First-principles data

Task: estimate the r2SCAN result for La diffusion along the coincidence-site-lattice interface between Rh(111) and Al-terminated α-Al2O3(0001) (matched at 3:1 surface cells, rotated by 30°, Al2O3 strained by -2.2% and -2.2%) (remark: this method missed its lab check; an idealized interface; the cell's two interfaces act on each other across the thin layer).
Answer: migration energy of the La–vacancy pair on Rh sites along [-101] 2.59 eV and migration energy of the La–vacancy pair on Rh sites along [1-21] 2.59 eV